Computed values

Q: What does SevenNet-l3i5+D3(BJ) (machine-learned potential) give for YScF$_{6}$ (P$\bar{3}$m1)?
A: The elastic modulus C$_{44}$ is 28.65 GPa.

Task: estimate the PET-OMat-S (machine-learned potential) result for Ga4InN5 (R-3m).
Answer: elastic modulus C$_{44}$ 106.0 GPa, ν (Hill average) 0.242, longitudinal sound speed in the polycrystalline material 6.842 km/s, polycrystalline shear wave velocity 3.993 km/s and Debye temperature from elastic constants 603.5 K

Task: estimate the PBEsol result for CaF2-type nickel disilicide.
Answer: elastic modulus C$_{44}$ 74.89 GPa

Q: What does MEAM (force field) give for Fe$_{7}$Co (P$\bar{6}$m2)?
A: The elastic modulus C$_{44}$ is 48.07 GPa, the ν (Hill average) is 0.370, the longitudinal sound speed in the polycrystalline material is 5.592 km/s, the polycrystalline shear wave velocity is 2.543 km/s and the Debye temperature from elastic constants is 376.2 K.

Q: What does GFN1-xTB (tight binding) give for SnSi$_{2}$ (I$\bar{4}$m2)?
A: The elastic modulus C$_{44}$ is 34.63 GPa, the ν (Hill average) is 0.325, the H$_{V}$ (empirical estimate) is 4.451 GPa, the longitudinal sound speed in the polycrystalline material is 5.435 km/s, the polycrystalline shear wave velocity is 2.767 km/s and the Debye temperature from elastic constants is 315.1 K.

Task: estimate the PET-OMAD-S (machine-learned potential) result for In$_{4}$Ga$_{2}$NSb$_{5}$ (P3m1).
Answer: elastic modulus C$_{44}$ 17.39 GPa

Q: What does PET-MAD-S 1.6 (machine-learned potential) give for 2H-aluminium phosphide?
A: The elastic modulus C$_{44}$ is 39.80 GPa.

Q: What does SevenNet-0 (machine-learned potential) give for SnTi$_{3}$S$_{8}$ (P$\bar{4}$)?
A: The elastic modulus C$_{44}$ is 5.37 GPa, the ν (Hill average) is 0.113, the longitudinal sound speed in the polycrystalline material is 2.173 km/s, the polycrystalline shear wave velocity is 1.436 km/s and the Debye temperature from elastic constants is 153.6 K.

Q: What does PET-OMAD-S (machine-learned potential) give for CaPb$_{2}$Bi$_{2}$ (P$\bar{3}$m1)?
A: The elastic modulus C$_{44}$ is 9.49 GPa.

Task: estimate the SCAN result for B2 ZrRu.
Answer: elastic modulus C$_{44}$ 75.74 GPa, ν (Hill average) 0.293, longitudinal sound speed in the polycrystalline material 5.881 km/s, polycrystalline shear wave velocity 3.183 km/s and Debye temperature from elastic constants 410.2 K

Q: What does Stillinger-Weber (force field) give for Hg5SSe2Te2 (R3m)?
A: The elastic modulus C$_{44}$ is 15.52 GPa, the ν (Hill average) is 0.349, the longitudinal sound speed in the polycrystalline material is 2.947 km/s, the polycrystalline shear wave velocity is 1.420 km/s and the Debye temperature from elastic constants is 153.7 K.

Q: What does SevenNet-0 (machine-learned potential) give for Ge$_{2}$HfZrO$_{6}$ (P4/mmm)?
A: The elastic modulus C$_{44}$ is 23.40 GPa.

Q: What does PET-OMat-S (machine-learned potential) give for copper chromium disulfide (CuCrS$_{2}$) (R$\bar{3}$m)?
A: The elastic modulus C$_{44}$ is 7.61 GPa, the largest normal-mode wavenumber at the simulation cell's Brillouin-zone center is 438.7 cm⁻¹ and the ν (Hill average) is 0.367.

Task: estimate the PET-OMat-S (machine-learned potential) result for CoPdSi$_{4}$ (P4/mmm).
Answer: elastic modulus C$_{44}$ 48.06 GPa

Q: What does PBEsol give for Sn3SeTe2 (P-3m1) (on the lattice of Pb3SeTe2)?
A: The elastic modulus C$_{44}$ is 37.87 GPa, the ν (Hill average) is 0.202, the longitudinal sound speed in the polycrystalline material is 3.418 km/s, the polycrystalline shear wave velocity is 2.089 km/s and the Debye temperature from elastic constants is 217.1 K.

Q: What does PBE give for face-centered cubic magnesium metal?
A: The elastic modulus C$_{44}$ is 24.14 GPa, the ν (Hill average) is 0.313, the longitudinal sound speed in the polycrystalline material is 5.662 km/s, the polycrystalline shear wave velocity is 2.954 km/s and the Debye temperature from elastic constants is 346.1 K.
In the lab, Mg (P63/mmc) shows a longitudinal speed of sound of 5820 m/s (polycrystal), a transverse speed of sound of 3.15 km/s (ultrasonic) and a Debye temperature of 320 K (calorimetric, from Cv measurements). In the lab, Mg (phase not stated) shows a Poisson's ratio of 0.28 (120 K).